CoIr5OsRe (space group P4/nmm) by r2SCAN -> cohesive energy of the solid 7.04 eV/atom, total DOS at the Fermi energy 0.85 per eV per atom
B2Ni (space group P6/mmm) by r2SCAN -> cohesive energy of the solid 5.53 eV/atom
Cl6NaRb2W (space group P-6m2) by r2SCAN -> cohesive energy of the solid 3.54 eV/atom
YBiSe3 (space group Pnma) by r2SCAN+rVV10 -> cohesive energy of the solid 4.26 eV/atom